With r2SCAN on HSE06 geometries, we obtain for a N vacancy defect paired with substitutional Li on the Ga site (Vac_N–Li_Ga) in α-GaN (charge 0, spin 1/2, about Cs symmetry, nucleus: Ga with 4 N at 1.94 to 1.97 Å, 3.08 Å from the atom with the most spin, mean of 2 alike) (remark: this charge is never the stable one; rough, as it's sensitive to the k-mesh; the isotropic part lacks core polarization; in a test radical the isotropic part was over 25% off the all-electron value) a ⁶⁹Ga isotropic hyperfine coupling of 31.3 MHz and an axial hyperfine coupling constant b of ⁶⁹Ga (with A∥ = a + 2b) of 1.67 MHz.